First-principles data

At the r2SCAN ΔSCF on r2SCAN+rVV10 geometries level, a Cl atom (bonded to Si of the surface) of reacted SiHCl3 (split into Cl2HSi (on Si) and Cl (on Si)) on bare Si(100), with buckled dimers (p(2×2)) (coverage 0.85 per nm²) (remark: its lab check passed, but had no case like this; other products may be lower) shows a core-level Cl 2p3/2 binding energy (from the vacuum level of the adsorbate-free surface, calibrated to one measured line) of 204.06 eV.
According to HSE06 ΔSCF on r2SCAN+rVV10 geometries, a Cl atom (in Cl3Hf; bonded to Hf, and to Al of the surface; accepting an H bond from O; one of 2 alike) of the adsorbed product of the step O-H* + HfCl4 → O-HfCl3* + HCl on α-Al₂O₃(11̄02) after hydroxylation, with 4.1 OH/nm² in terminal and 4.1 OH/nm² in bridging positions (coverage 0.82 per nm²) (remark: its lab check passed, but had no case like this; the product may have lower forms) has a core-level Cl 2p3/2 binding energy (from the vacuum level of the adsorbate-free surface, calibrated to one measured line) of 204.16 eV.
According to HSE06 ΔSCF on r2SCAN+rVV10 geometries, a Cl atom (bonded to Sn; 1.4 Å above the adsorbate-free surface's top heavy atom; one of 3 alike) of intact adsorbed SnCl4 on α-cristobalite SiO2(101) with 4.9 single silanols per nm² (coverage 0.61 per nm²) (remark: its lab check passed, but had no case like this) has a core-level Cl 2p3/2 binding energy (from the vacuum level of the adsorbate-free surface, calibrated to one measured line) of 205.23 eV.
At the r2SCAN ΔSCF on r2SCAN+rVV10 geometries level, a Cl atom (in ClMoO2; bonded to Mo; accepting an H bond from N) of the adsorbed product of the step N-H* + MoO2Cl2 → N-MoO2Cl* + HCl on aminated (001)-oriented monoclinic HfO₂ with surface densities of 3.8 nm⁻² for bridging NH₂ and 3.8 nm⁻² for bridging OH (coverage 0.95 per nm²) (remark: its lab check passed, but had no case like this; the surface is metastable, as it has a lower form; the product may have lower forms) shows a core-level Cl 2p3/2 binding energy (from the vacuum level of the adsorbate-free surface, calibrated to one measured line) of 202.95 eV.